Simulation summary

formula & space group & functional & result \\
\hline
CuAlTeS & I212121 & r²SCAN & average net Bader charge per Cu atom 0.39 e; average net Bader charge per Al atom 2.18 e; average net Bader charge per Te atom -1.14 e; average net Bader charge per S atom -1.43 e \\
Ca3ScTe4 & Cmmm & r2SCAN+rVV10 & average net Bader charge per Ca atom 1.44 e; average net Bader charge per Sc atom 1.60 e; average net Bader charge per Te atom -1.48 e \\
BaCu3S3 & R-3 & r²SCAN & average net Bader charge per Ba atom 1.40 e; average net Bader charge per Cu atom 0.54 e; average net Bader charge per S atom -1.01 e \\
Cs2Cu2TiS4 & P42/mcm & r2SCAN+rVV10 & average net Bader charge per Cs atom 0.80 e; average net Bader charge per Cu atom 0.47 e; average net Bader charge per Ti atom 1.70 e; average net Bader charge per S atom -1.06 e \\
Ca4IrSn8 & Pmm2 & r²SCAN & average net Bader charge per Ca atom 1.35 e; average net Bader charge per Ir atom -1.52 e; average net Bader charge per Sn atom -0.49 e \\
MgIrSn & P4/nmm & r²SCAN & average net Bader charge per Mg atom 1.59 e; average net Bader charge per Ir atom -1.47 e; average net Bader charge per Sn atom -0.12 e \\
MgV4O10 & P-1 & r2SCAN+U & average net Bader charge per Mg atom 1.77 e; average net Bader charge per V atom 2.27 e; average net Bader charge per O atom -1.09 e \\
Ho11In6Si4 & I4/mmm & r²SCAN & average net Bader charge per Ho atom 1.43 e; average net Bader charge per In atom -1.24 e; average net Bader charge per Si atom -2.08 e \\
CsCl-type LuCd & Pm-3m & r²SCAN & average net Bader charge per Lu atom 1.43 e; average net Bader charge per Cd atom -1.43 e \\
AuCu3-type MgPd3 & - & r²SCAN & average net Bader charge per Mg atom 1.62 e; average net Bader charge per Pd atom -0.54 e \\
SrNiIn2 & Cmcm & r²SCAN & average net Bader charge per Sr atom 1.37 e; average net Bader charge per Ni atom -0.70 e; average net Bader charge per In atom -0.34 e \\
TlBiHgF6 & P-31c & r²SCAN & average net Bader charge per Tl atom 0.92 e; average net Bader charge per Bi atom 2.24 e; average net Bader charge per Hg atom 1.33 e; average net Bader charge per F atom -0.75 e \\
Pt8Cu2Al & C2/m & r²SCAN & average net Bader charge per Pt atom -0.38 e; average net Bader charge per Cu atom 0.42 e; average net Bader charge per Al atom 2.23 e \\
Ag7O8(NO3) & Fmm2 & r²SCAN & average net Bader charge per Ag atom 1.10 e; average net Bader charge per N atom 0.87 e; average net Bader charge per O atom -0.78 e \\
Ba3Pd2Zn9 & Immm & r²SCAN & average net Bader charge per Ba atom 1.18 e; average net Bader charge per Pd atom -0.71 e; average net Bader charge per Zn atom -0.24 e \\
ScWRu2 & P4/mmm & r²SCAN & average net Bader charge per Sc atom 1.50 e; average net Bader charge per W atom 0.69 e; average net Bader charge per Ru atom -1.10 e \\
LaPtAl2Ge & I4mm & r²SCAN & average net Bader charge per La atom 1.52 e; average net Bader charge per Pt atom -3.28 e; average net Bader charge per Al atom 1.65 e; average net Bader charge per Ge atom -1.54 e \\
Sc6Rh5Si & Cmmm & r²SCAN & average net Bader charge per Sc atom 1.57 e; average net Bader charge per Rh atom -1.60 e; average net Bader charge per Si atom -1.38 e \\
Y3MgRh4 & R-3m & r²SCAN & average net Bader charge per Y atom 1.61 e; average net Bader charge per Mg atom 1.55 e; average net Bader charge per Rh atom -1.59 e \\
BaPtP & P-6m2 & r²SCAN & average net Bader charge per Ba atom 1.33 e; average net Bader charge per Pt atom -0.76 e; average net Bader charge per P atom -0.57 e \\
K2TcCl6 & Fm-3m & r2SCAN+rVV10 & average net Bader charge per K atom 0.89 e; average net Bader charge per Tc atom 1.72 e; average net Bader charge per Cl atom -0.58 e \\
C18H14N2O4Zn & C2/c & r2SCAN+rVV10 & average net Bader charge per N atom -1.36 e; average net Bader charge per H atom 0.09 e; average net Bader charge per Zn atom 1.31 e; average net Bader charge per C atom 0.29 e; average net Bader charge per O atom -1.26 e \\
Ba3InRhO6 & R-3c & r²SCAN & average net Bader charge per Ba atom 1.54 e; average net Bader charge per In atom 1.79 e; average net Bader charge per Rh atom 1.22 e; average net Bader charge per O atom -1.27 e \\
InZrSe2 & P-3m1 & r2SCAN+rVV10 & average net Bader charge per In atom 0.49 e; average net Bader charge per Zr atom 1.86 e; average net Bader charge per Se atom -1.17 e \\